DFT results

Sc2Se3 (Fddd), +1% biaxial strain in the (001) plane by DFT (LDA) -> calculated Eg^dir 0.574 eV [experiment: unstrained Sc2Se3 (Fddd): band gap 2.13 eV]
La2PdNiPb2 (P-6m2) by DFT-PBEsol -> K0 73 GPa
Ta3Cr2Mo4 (P-3m1), +2.25% uniaxial strain along [1-100], other dimensions held by DFT-HSE06 -> density of electronic states g(E) within roughly 0.2 eV on either side of the Fermi level 0.479 states/eV per atom, energy relative to the unstrained structure 8.370 meV atom⁻¹, uniaxial tensile stress (negative in compression) 7.315 GPa
Ag2HgSiS4 (Pmn21), -4.5% biaxial strain in the (001) plane, other dimensions held by GW (G0W0 from PBEsol) -> strong optical absorption onset E_onset at 10 μm⁻¹ 2.937 eV, reflectivity at 589 nm 23.16 %, real part of the complex refractive index at 589 nm 2.853, Im(ñ) at 589 nm 0.075, real part of the complex refractive index at 193 nm 2.434, Im(ñ) at 193 nm 1.679
LaInOSe2 (P4/nmm) by MACE-MPA-0 (machine-learned potential) -> formation enthalpy -1.9 eV per atom
Hf2ZrSnS8 (C2/m) by GW (G0W0 from PBEsol) -> calculated energy band gap 1.0 eV
C16H10HgN4O2 (P-1), at 4.5 GPa by r2SCAN+D3(BJ) -> first-shell C bond distance (max.) 1.446 Å, ΔV/V0 -15.11 %
C14H8Hg2I4S6 (P-1), +2.25% biaxial strain in the (001) plane, other dimensions held by HSE06+D3 -> calculated energy band gap 2.8 eV
LaZn3Al (I4mm) by r2SCAN+D3(BJ) (remark: doubtful: it includes the strain energy of another functional's geometry) -> formation enthalpy -0.4 eV per atom
PbMn2Cl6 (P-31m), +1% uniaxial strain along [0001] by DFT-PBEsol (remark: doubtful) -> hole effective mass (harmonic mean over directions) 1.223 m_0
ReW2S2Se4 (P3m1) by SevenNet-l3i5 (machine-learned potential) (remark: doubtful: it includes the strain energy of another functional's geometry) -> formation enthalpy -0.5 eV per atom
Ti2TaV3C4 (P-3m1) by DFT-HSE06 -> magnetic moment per atom 0.3 μ_B/atom